crystal	symmetry	case	theory	remark	result
Sr2CaHf3O9	Pm, no. 6	-	r2SCAN+D3(BJ)	doubtful	hole mass (harmonic mean over directions) 1.023 m_e
Pb3CdSSe3	Imm2	+2% uniaxial strain along [100]	rVV10	doubtful	hole mass (harmonic mean over directions) 0.246 m_e
CsKReBr6	F-43m, no. 216	-	r2SCAN meta-GGA	not the ground state	hole mass (harmonic mean over directions) 2.060 m_e; largest spin moment on one atom 2.518 μB
Y2ZnSnO6	C2/m, no. 12	-	r2SCAN meta-GGA	-	hole mass (harmonic mean over directions) 0.976 m_e